DFT results

Task: estimate the a learned potential, on slabs that it relaxed and DFT didn't result for orthorhombic lanthanum dioxymonocyanamide (La₂O₂(CN₂)) in Fmmm.
Answer: average surface energy of the equilibrium crystal shape from slabs relaxed with a machine-learned potential rather than DFT 0.65 J m⁻², surface area share of the dominant form in the equilibrium morphology (slabs relaxed by ML potential, not DFT) 98 %, flatness of the Wulff construction from slabs optimized with a machine-learned interatomic potential and not with DFT 1.39, elongation of the Wulff polyhedron based on surface slabs relaxed by a machine-learned force field instead of DFT 1.03 and equilibrium morphology sphericity (slabs optimised by ML potential, not by DFT) 0.83

Q: What does VASP (PBE+U) give for a 1.2% compressively strained MgO/MnO/CaO/Mo(100) heterostructure?
A: The work function is 2.57 eV, the ordering energy is 36.8 meV and the work of separation W_sep is 1.62 J m⁻².

Task: estimate the r2SCAN+rVV10 result for orthorhombic CaLu₂O₄ in Pnma.
Answer: density 8.31 g/cm³, energy relative to competing phases 23 meV/atom and cohesive energy (E_coh) 6.97 eV per atom
As measured, it has a density of 8.09 g/cm³ (CaFe2O4 type, single crystal, X-ray diffraction).

Task: estimate the DFT (PBE) result for H3CO–Si(NH)–O–Si–H dimers at +1.5% strain.
Answer: steric and strain contribution to the energy 0.69 eV per dimer and ionization energy 3.76 eV

Task: estimate the DFT (r2SCAN) result for Tl2Ca3O6 in C2/m.
Answer: magnetic moment per atom 0.0 μB per atom

Q: What does r2SCAN (on a learned potential's structures, which DFT didn't relax again where its forces were small, with any size correction from that potential's own relaxations) give for inverse spinel magnesium orthostannate in Imma (ion: Mg, by: vacancy, directions: 1)?
A: The Mg migration energy Em (vacancy mechanism) is 0.56 eV.

Task: estimate the DFT (r2SCAN) result for Nb₂CAs MAX phase.
Answer: density 7.88 g/cm³, energy relative to competing phases -6 meV/atom, cohesive energy (E_coh) 6.59 eV per atom and total DOS at the Fermi energy 0.33 per eV per atom
In the lab, it shows a density of 8.025 g/cm³ (theoretical density from lattice parameters).

Q: What does DFT (r2SCAN) give for NaAlSi₂O₆ jadeite?
A: The density is 3.34 g/cm³, the energy relative to competing phases is -6 meV/atom and the cohesive energy (E_coh) is 6.11 eV per atom.
In experiments on it, the density is 3.32 g/cm³ (jadeite, specific gravity, approximate, natural gem material).